First-principles data

harmonic transition-state theory on RPBE//rev-vdW-DF2 predicts that the reaction of adsorbed cyclo[CCH(O)CHCHCHCH] with adsorbed O to adsorbed cyclo[CCCH(O)CHCHCH] and OH on Ru(101̄1) has a log10 of the forward rate constant in s⁻¹ (200 °C, per site at unit coverages) of -2.8, a log10 of the forward rate constant in s⁻¹ (300 °C, per site at unit coverages) of -0.1, a log10 of the forward rate constant in s⁻¹ (400 °C, per site at unit coverages) of 1.9 and a log10 of the backward rate constant in s⁻¹ (300 °C, per site at unit coverages) of 4.7. harmonic transition-state theory on rev-vdW-DF2 gives the bond scission of adsorbed MoHOCl₂ that gives MoOCl₂* and H* on molybdenum (110) (remark: this method missed its lab check on barriers; a pose with a barely broken bond is lower; only an estimate, as no saddle converged) a log10 of the forward rate constant in s⁻¹ (200 °C) of 12.7, a log10 of the forward rate constant in s⁻¹ (300 °C) of 12.8 and a log10 of the forward rate constant in s⁻¹ (400 °C) of 12.9.